DFT results

[r2SCAN+rVV10 with HSE06 band edges] In4As3P (space group #25), missing In atom, position 1a, x/a = 0, y/b = 0, z/c = 0 (remark: further charges may be stable): zero phonon line (hole capture at charge -3) = 0.39 eV, relaxation energy (hole capture at charge -3) = 0.09 eV, emission peak if radiative (hole capture at charge -3) = 0.30 eV, emission width at 300 K (hole capture at charge -3) = 0.16 eV